DFT results

| formula | case | theory | remark | result |
|---|---|---|---|---|
| TiSi2 thermal ALD recipe (first pulse: Ti(C6H6)2, second pulse: SiH4, third pulse: H2, substrate: Si-terminated C54-TiSi2(111)) | doses: 10 Pa for 2 s then 100 Pa for 10 s then 100 Pa for 10 s, with 5 s purges | a mean-field microkinetic model on r²SCAN+rVV10//rev-vdW-DF2 (worse than guessing on published processes) | this model missed its lab check; the model has no sink for the precursor's carbon, so any that stays limits growth; saturation is unsure, as dense layers rebuild the surface; no growth of TiSi2, with solid SiC favoured; that may be false, as this functional puts deposition too far uphill; the lack of growth may be false, as a ligand can't leave in the model | net Si growth per cycle at 100 °C 0.00 atoms/nm²; net Ti growth per cycle at 100 °C 0.00 atoms/nm² |
| TaSi2 film grown by thermal ALD from successive TaI5, Si2Cl6 and H2 exposures, in that order, on Si-terminated TaSi2(10-12) | doses: 10 Pa for 2 s then 100 Pa for 10 s then 100 Pa for 10 s, with 5 s purges | a mean-field microkinetic model on rev-vdW-DF2 (worse than guessing on published processes) | this model missed its lab check; growth from the precursor alone may be false; etching; that may be false, as this functional puts deposition too far uphill; the amount may depend on the film's assumed reach | net Si growth per cycle at 400 °C -10 atoms/nm²; net Ta growth per cycle at 400 °C -5.0 atoms/nm² |
| thermal ALD of WSi2 on Si-terminated tetragonal WSi2(112) from WOF4, then SiH4, then H2 | doses: 10 Pa for 2 s then 100 Pa for 10 s then 100 Pa for 10 s, with 5 s purges | a mean-field microkinetic model on RPBE//rev-vdW-DF2 (worse than guessing on published processes) | this model missed its lab check; some by-products' volatility is assumed; saturation is unsure, as dense layers rebuild the surface; no growth of WSi2; that may be false, as this functional puts deposition too far uphill | net Si growth per cycle at 400 °C 0.011 atoms/nm²; net W growth per cycle at 400 °C 0.0056 atoms/nm² |